DFT results

Within TPSS, SnSi₃C₂Ge₂ (No. 35) (at 5 GPa) is found to have a density of states within about 0.2 eV of the Fermi level of 0.197 states/eV per atom.
La₂HfN₂S₂ (No. 187) was studied in GGA-PBE (remark: doubtful: the gap is so narrow that the bands may be inverted), where its mean electron effective mass equals 0.19 m_e.
BaSrZr2O6 (Fm-3m) was studied in GGA-PBEsol, where its mean electron effective mass equals 0.47 m_e.
Within GGA-PBE, Hf2Ti2MoN5 (R3m) is found to have a density of states within about 0.2 eV of the Fermi level of 0.442 states/eV per atom.